Computed values

formula, symmetry, method, remark, ω_max(Γ) [cm-1]
SrOs2O6, P-31m, r²SCAN, "doubtful: differences from other cells or methods may come from unequal k-meshes, smearings or other settings; without LO-TO splitting", 671